Simulation summary

[optB88-vdW//rev-vdW-DF2] MoO2Br2* dissociation to MoOBr2* + O* on CH3/Mo(321) with 7.2 CH3 species/nm², 1.11 nm² cell (remark: the same calculation in rev-vdW-DF2 missed its lab check on clean surfaces' barriers; the barrier may be too high, as the path starts above the reactants' lowest state; the layer rearranges into a higher form than its reference, and a lower one may exist; the search may have missed a lower arrangement of the layer): transition-state level on the energy profile, with the gas-phase reactant as zero = -2.52 eV, coverage-induced shift of the transition-state energy from its clean-surface value, both relative to the gas phase = 3.64 eV
[r2SCAN+rVV10] polar orthorhombic (Pca21) Hf0.75Zr0.25O2 with Mg on 6.25% of the cation sites and compensating vacancies on 3.12% of the O sites, stress-free, one quasi-random Hf23Zr7Mg2O62 cell, single domain, axis 1 the long one and 3 along the polarization as counted from fluorite (remark: not checked against measurements): 33 component of the piezoelectric stress tensor e = -0.85 C m⁻², 31 component of the piezoelectric stress tensor e = -0.77 C m⁻², 32 component of the piezoelectric stress tensor e = -1.10 C m⁻², 15 component of the piezoelectric stress tensor e = -0.01 C m⁻², 24 component of the piezoelectric stress tensor e = 0.66 C m⁻²
[PBE0-D3(BJ)//ωB97X-D3(BJ)] the reactant complex of the gas-phase abstraction Cu(P(CH3)3)Cp + H → Cu(P(CH2)(CH3)2)Cp + H2, doublet (remark: not checked against measurements): enthalpy at 298 K with respect to the infinitely separated reactants = -95.7 kJ/mol
[optB88-vdW//rev-vdW-DF2] SiF2(CH3)2 adsorbed on Pt(111) (remark: the same calculation in rev-vdW-DF2 missed its lab check on binding energies): harmonic Gibbs free energy of adsorption at 10 Pa and 200 °C = 0.63 eV, harmonic Gibbs free energy of adsorption at 10 Pa and 300 °C = 0.86 eV, harmonic Gibbs free energy of adsorption at 10 Pa and 400 °C = 1.08 eV
[HSE06] Hf0.25Zr0.75O2:La (12.5 cat%) in the monoclinic P21/c phase with compensating V_O on 3.12% of sites, stress-free, one quasi-random Zr21Hf7La4O62 cell: one third of the trace of the static dielectric tensor at fixed strain = 20.1, smallest principal static relative permittivity, strain-clamped = 17.5, intermediate principal static dielectric constant (strain-clamped) = 20.5, highest principal static relative permittivity at constant strain = 22.2
[harmonic transition-state theory on r2SCAN+rVV10//rev-vdW-DF2] surface dissociation step Al(CH3)2ClF* + * → Al(CH3)2F* + Cl* on Al/Ru-terminated RuAl(110) (remark: the same calculation in rev-vdW-DF2 missed its lab check on barriers; an adsorbate has partly split; the slab's lower magnetic state isn't used): log10 of the forward rate coefficient in s⁻¹ at 200 °C = 12.1, log10 of the forward rate coefficient in s⁻¹ at 300 °C = 12.2, log10 of the forward rate coefficient in s⁻¹ at 400 °C = 12.2
[HSE06] oxygen vacancy in amorphous In–Ga–Zn–O (In:Ga:Zn = 1:4:1), mean over sites (remark: a learned potential made the glass; not checked against measurements): lowest single-hop vacancy migration barrier, charge +2 = 0.67 eV
[rev-vdW-DF2 + harmonic transition-state theory] oxygen ingress at the Al/Ir-terminated (110) face of IrAl, the most weakly bound atom of an adsorbed layer of 5.9 O atoms/nm² (3 per cell), with the others left on the surface, from its most stable site on the surface to that up to 2.15 Å deep (remark: not checked against measurements; rough, as the saddle is mainly a motion of other atoms; the saddle leads to a state with another adatom moved): rate constant at 200 °C expressed as log₁₀(k/s⁻¹) = -15.5, rate constant at 300 °C expressed as log₁₀(k/s⁻¹) = -10.5, rate constant at 400 °C expressed as log₁₀(k/s⁻¹) = -7.1
[r2SCAN+rVV10] SrZrO3 (perovskite, 8 f.u.) with Ga-for-Zr substitution (×1) and interstitial H (×1), lowest arrangement found, stress-free, space group P1, pseudocubic axes a ≤ b ≤ c (remark: not checked against measurements; includes local shifts around the defects): average polar displacement of Zr along a = 0.000 Å, b component of the average Zr polar displacement = 0.003 Å, mean polar displacement Δ_Zr along c = 0.022 Å
[r2SCAN] amorphous Ga-Zn mixed oxide with a molar Ga-to-Zn ratio of 2:1, O atom (bonded to 2 Ga and 1 Zn; 3.40 Å from the defect) at interstitial H (charge +1; as a hydroxyl; nearest metals Ga at 2.3 Å, Ga at 2.5 Å, Ga at 2.5 Å, Ga at 2.7 Å and Zn at 2.8 Å) (remark: not checked against measurements; a learned potential made the glass; includes a lasting rearrangement of the glass; without the cell's charged background, about 0.2 eV higher per unit of positive charge; with the core hole its sign may differ): ΔEB(O 1s, initial state) with respect to the pristine-film O average = 0.09 eV, initial-state ΔBE(O 1s) vs. the same atom without the defect = 0.08 eV
[DD-r2SCAN] monoclinic HfO2 (P21/c), Al on Hf's site next to Al on Hf's site, net spin 1 μB at charge -1 and 0 μB at charge -2, in a metastable form at charge -2 (remark: one charge is never the lowest (negative U); such values missed their lab check): vertical emission energy for radiative electron capture at charge state -1 = 2.76 eV, E_abs for electron photoemission to the conduction band from q = -2 (vertical) = 6.10 eV
[HSE06] monoclinic (P21/c) ZrO2 with V on 3.12% of the cation sites and N on 1.56% of the anion sites, stress-free, one quasi-random Zr31VO63N cell (remark: not checked against measurements): smallest of the three pseudocubic lattice parameters = 5.147 Å, second-longest pseudocubic lattice parameter = 5.183 Å, largest pseudocubic lattice parameter = 5.321 Å